Calculations on an O atom (bonded to 3 Ga; 2.43 Å from the defect) at interstitial H (charge -1; as a hydroxyl; nearest metals In at 2.5 Å, Ga at 2.6 Å, Ga at 2.7 Å, In at 2.8 Å and Ga at 2.9 Å) in amorphous form of InGaZnO4 with HSE06 on r2SCAN geometries (remark: such values missed their lab check; a learned potential made the glass; metals trap two of the electrons, and in HSE06 such forms are almost never as stable as charge +1) yield an electric quadrupole coupling constant C_Q of the O-17 nucleus of 5.11 MHz.